First-principles data

## tetragonal BaCuGe₃ in I4mm, La_Ba center, 1-in-5 replacement
r2SCAN meta-GGA results
length of lattice vector a: 4.557 Å
cell parameter along the c axis: 10.05 Å
mean distance between the dopant and its 18 nearest neighbours: 3.437 Å
ΔV_atom/V_atom: -1.507 %

## tetragonal Al₅MgSc₄(101) slab in P4/mmm, film thickness 9.3 Å
SOGGA results
density of states within about 0.2 eV of the Fermi energy: 0.887 states/eV per atom